RPBE//r2SCAN+rVV10 gives the etch step (*Si)2(*SiH)Si(NH2) + HF(g) + HF(g) → (*Si)(*SiH)SiF(NH2) + *SiH + HF(g) (HF breaking the Si-Si back bond, with a second HF as the proton's relay) on (NH₂ + H)/Si(100)-(2×1) (one pair on each dimer, every NH₂ on the same side of the row) (1.18 nm² slab model) (remark: not checked against measurements; a better way to the gas may need less) a desorption energy of the gas-phase product of 0.17 eV. rev-vdW-DF2//r2SCAN+rVV10 gives the etch step (*O)3Si(OSi(CH3)3) + HF(g) + NH3(g) → (*O)2SiF(OSi(CH3)3) + *OH + NH3(g) (HF breaking the Si-O back bond, with NH3 as the proton's relay) on amorphous SiO2 with 2.1 OSiMe3 and 2.1 OH per nm² (at the Si that starts bonded to O at 1.59, O at 1.61, O at 1.65 and O at 1.65 Å, whose 1.61 Å bond breaks, 1.45 nm² cell) (remark: not checked against measurements; a better way to the gas may need less; one patch of a glass that a learned potential made; one site of one small amorphous model) a desorption energy of the gas-phase product of 0.65 eV.